How well do first-principles methods describe Np (P4/nmm)?

Density. Experiment gives 19.36 g/cm³ (β, tetragonal, phase stable 553-850 K), 19.4 g/cm³ (β, tetragonal, high-temperature phase) and 19.379 g/cm³ (β, tetragonal). Calculations give 21.69 g/cm³ with r²SCAN and 22.26 g/cm³ with GGA-PBEsol.

Band gap. Experiment gives 0 eV (β, metallic, no gap). Calculations give 0.00 eV with SOGGA11, 0.00 eV with r²SCAN, 0.00 eV with LDA (VWN), 0.00 eV with r2SCAN+SOC, 0.00 eV with BEEF-vdW, 0.00 eV with GGA-PBEsol, 0.00 eV with LDA+SOC, 0.00 eV with DFT-LDA, 0.00 eV with revTPSS, 0.00 eV with PBEsol+SOC, 0.00 eV with v2-sregTM, 0.00 eV with HSE, 0.00 eV with MS-B86bl and 0.00 eV with WC.

Lattice constant c. In the lab it is 3.39 Å (β (Ad), form stable at 278-540 C). Calculations give 3.405 Å with GGA-PBEsol and 3.475 Å with r²SCAN.